Computed values

| Compound | Symmetry | Case | Method | Remark | Result | lab value |
|---|---|---|---|---|---|---|
| intermetallic Ru5ZnAl7 | P-1, No. 2 | (231) surface plane | DFT-r2SCAN | - | specific surface energy 1.97 J/m² | - |
| lithium aluminum oxide Li11AlO24 | C2/m, No. 12 | - | a learned potential, on a structure that the potential relaxed and DFT didn't | - | volume after relaxation with a machine-learning interatomic potential instead of DFT 8.75 Å³ per atom; MLIP formation energy (MLIP-relaxed structure, no DFT relaxation) -1.103 eV per atom; ΔE_MLIP vs. competing phases (MLIP-relaxed, not DFT-relaxed) 177 meV atom⁻¹ | - |
| intermetallic MnFe5Ir2 | P4/mmm, No. 123 | - | DFT-r2SCAN | - | compression modulus 192 GPa | - |
| KNOF2 | Pnma, No. 62 | - | r2SCANh | - | volume 15.6 Å³ per atom | - |
| CsNi12N4 | P4/mmm | - | DFT-r2SCAN | - | shear modulus 24 GPa; E-modulus 63 GPa | - |
| lanthanum erbium oxide La3ErO6 | R-3, No. 148 | - | DFT-r2SCAN | 4f moments left out | magnetic moment per atom 0.00 Bohr magnetons per atom | - |
| aluminum niobium oxide AlNbO3 | P-6m2, No. 187 | - | DFT-r2SCAN | - | compression modulus 250 GPa | - |
| BeZnGa2As2Te2 | P2221 | - | DFT-r2SCAN | - | magnetic moment per atom 0.00 Bohr magnetons per atom | - |
| strontium nickel oxide SrNi4O8 | R-3m, No. 166 | (0001) surface plane | r2SCAN+U+rVV10 | - | specific surface energy 0.93 J/m² | - |
| nickel beryllium aluminum silicide Ni3BeAlSi | P3m1, No. 156 | - | DFT-r2SCAN | - | magnetic moment per atom 0.00 Bohr magnetons per atom | - |
| actinium sulfide Ac2S3 | Pnma, No. 62 | - | DFT-r2SCAN | - | compression modulus 68 GPa | - |
| Ti6MgC3O6 | P-31m, No. 162 | (0001) surface plane | DFT-r2SCAN | - | vacuum work function 2.44 eV | - |
| ordered W0.5Mo0.5O3 | Pmn21, No. 31 | - | DFT-HSE06 | - | calculated direct band gap 3.64 eV; calculated Eg (with SOC) 2.65 eV | - |
| intermetallic La3SmNi4 | Pmm2, No. 25 | - | DFT-r2SCAN | - | volume 22.2 Å³ per atom | - |
| titanium tungsten carbide TiWC2 | P63/mmc, No. 194 | - | DFT-r2SCAN | - | ΔHf -0.60 eV per atom | - |
| PbS | P-1 | - | r2SCAN+rVV10 | - | ΔHf -0.63 eV per atom | PbS (rocksalt, Fm-3m): formation enthalpy -98.3 kJ/mol, or -0.509 eV/atom (300 K) |
| strontium praseodymium oxide Sr2Pr2O5 | R-3m, No. 166 | - | DFT-r2SCAN | - | volume 16.7 Å³ per atom | - |
| titanium vanadium molybdenum oxide TiV2MoO10 | P21, No. 4 | - | r2SCANh | - | calculated direct band gap 3.18 eV; crystal density 3.16 g/cc; E_hull (compound itself excluded from the hull) 9 meV atom⁻¹ | - |
| La5NSe4 | C2/m, No. 12 | (151) surface plane | DFT-r2SCAN | - | specific surface energy 0.56 J/m² | - |
| yttrium oxide Y2O3 | R-3c, No. 167 | ion: Cu, by: interstitial, directions: 1 | HSE06 (on a learned potential's structures, which DFT didn't relax again where its forces were small, with any size correction from that potential's own relaxations, and in HSE06's lattice) | - | Em (Cu_i, lowest-barrier path, HSE06) 0.95 eV | - |
| gadolinium lutetium oxide GdLuO3 | Pnma, No. 62 | - | an estimate of Ce³⁺'s light (r2SCAN+U ΔSCF and a learned potential's force constants, scaled to measurement) | - | est. Ce(III) 5d-to-4f transition energy in emission 3.29 eV | - |
| Heusler MnRu2Sb | - | - | DFT-r2SCAN | - | ΔHf -0.24 eV per atom | - |
| SrCaSi | Pnma | - | DFT-HSE06 | - | calculated band-gap energy 0.83 eV | - |
| PdCo4Y8Si4H3I7 | Cm, No. 8 | - | DFT-r2SCAN | the magnetic order is undecided | magnetic moment per atom 0.06 Bohr magnetons per atom | - |